When TaBrCl (space group P3m1) is calculated with rVV10, the elastic constant C13 is 13.48 GPa, the elastic constant C33 is 45.17 GPa, the elastic constant C44 is 3.57 GPa and the Poisson's ratio (Hill average) is 0.401.